indium arsenate (InAsO₄) (space group No. 63) was studied in r²SCAN+rVV10, where its modulus of elasticity in shear equals 45 GPa and its E equals 115 GPa.

BiCuO₂ (bismuth copper oxide) (space group No. 11) was studied in r²SCAN+U, where its modulus of elasticity in shear equals 18 GPa and its E equals 46 GPa.

spinel V₂FeO₄ was studied in r²SCAN+U, where its modulus of elasticity in shear equals 57 GPa and its E equals 155 GPa.

Mn4Co3 (space group R-3) was studied in DFT (r2SCAN), where its modulus of elasticity in shear equals 104 GPa and its E equals 259 GPa.